DFT results

We ran hybrid DFT (HSE06) on manganese at an interstitial site (Mn(i)) in zinc-blende Ge0.5Si0.5 and found that its d_min(Mn–Si), q = +2 is 2.49 angstrom, its d_min(Mn–Si), q = +1 is 2.41 angstrom and its d_min(Mn–Si), q = 0 is 2.38 angstrom.